{"compound": "reaction of BCl2NH2 with NH3 to form BCl(NH2)2 and HCl in the gas phase", "method": "ωB97X-D3(BJ)", "r_B–N (new bond in product 1) [angstrom]": 1.41, "first-product Mayer bond order for the newly created B–N bond": 1.45, "q_Hirshfeld(B) in product 1 [e]": 0.19, "interatomic distance R(H-Cl) of the newly created bond in the second product [angstrom]": 1.28, "Mayer bond order (MBO) of the newly formed H–Cl bond in the second product": 0.99}